{"formula": "stannite Cu2MnSnS4", "sg": "I-42m", "case": "+1% uniaxial strain along [001]", "xc": "MACE-MPA-0 (machine-learned potential)", "volume [Å³/atom]": 20.6}
{"formula": "Mo2Re2SSe7", "sg": "Cm", "case": "-0.8% uniaxial strain along [001]", "xc": "rev-vdW-DF2", "volume [Å³/atom]": 20.1}
{"formula": "Ru4PtNi", "sg": "Pm, no. 6", "case": "Amm2-ordered", "xc": "r²SCAN", "volume [Å³/atom]": 13.4}
{"formula": "Fe6PtPdAg2", "sg": "P4mm, no. 99", "xc": "r²SCAN", "volume [Å³/atom]": 13.9}
{"formula": "CsRbNiF5", "sg": "Imm2, no. 44", "xc": "GGA-PBEsol", "volume [Å³/atom]": 19.9}
{"formula": "TiSiC2", "sg": "P-4m2, no. 115", "xc": "vdW-DF2", "volume [Å³/atom]": 12.4}
{"formula": "FePt2Ga", "sg": "I4/mmm, no. 139", "case": "uniaxial [001] strain of +2%", "xc": "PET-OMat-S (machine-learned potential)", "volume [Å³/atom]": 14.6}
{"formula": "TiNbAlC", "sg": "P-3m1, no. 164", "case": "ordering with P-3m1 symmetry, 0% of pairs unlike", "xc": "SevenNet-0 (machine-learned potential)", "volume [Å³/atom]": 14.4}
{"formula": "GeSb2S4", "sg": "I-4m2, no. 119", "xc": "GGA-PBEsol", "volume [Å³/atom]": 22.4}
{"formula": "Ag5Cu2", "sg": "I4/mmm, no. 139", "xc": "GGA-PBEsol", "volume [Å³/atom]": 15.1}
{"formula": "Sn2As2Te5", "sg": "P3m1, no. 156", "case": "ordering with P3m1 symmetry, 21% of pairs unlike", "xc": "rev-vdW-DF2", "volume [Å³/atom]": 29.9}
{"formula": "In2Al3NSb4", "sg": "R3m, no. 160", "xc": "SOGGA", "volume [Å³/atom]": 26.9}